DFT results

With PET-OMat-S (machine-learned potential), we obtain for orthorhombic Si₃GeSn₂ in Imm2 (ε_[010] = -1%, uniaxial) a volume of 25.6 Å³/atom.
Calculations on rhombohedral lithium vanadium oxide (Li₇VO₆) in R3 with r²SCAN yield a net magnetic moment of 0.00 μB/atom.
Calculations on an ultrathin sheet of Ga₂SbAsSe₃Te₃ with GGA-PBEsol (remark: doubtful) yield an ionization energy of 5.33 eV.
With GGA-PBEsol, we obtain for PtCo3Ge2Si2 in Amm2 a net magnetic moment of 0.18 μB/atom.
With GGA-PBEsol, we obtain for tetragonal lanthanum palladium arsenide (LaPd₂As₂) in I4/mmm (under biaxial strain of +3% in the (001) plane) a density of states within about 0.2 eV of the Fermi level of 0.325 states/eV per atom, an energy relative to the unstrained cell of 12.27 meV/atom and a mean in-plane stress, positive in tension of 3.326 GPa.
Calculations on calcite CaCO3 in R-3c with GGA-PBEsol yield a mean electron effective mass of 1.73 m_e.
With WC, we obtain for rhombohedral manganese telluride (Mn₂Te₃) in R3̄c (under biaxial strain of +1.6% in the (0001) plane) a net magnetic moment of 0.00 μB/atom.
With GGA-PBEsol, we obtain for a sheet of Sc2Te3 a calculated band gap of 0.38 eV.